Within PBEsol on r²SCAN+rVV10 geometries, bulk FE-Hf$_{0.5}$Zr$_{0.5}$O$_2$ (Pca21) (ordered alloy, at +2% biaxial strain in its (001) plane) (remark: not checked against measurements) is found to have an optical permittivity normal to (001) of 5.21.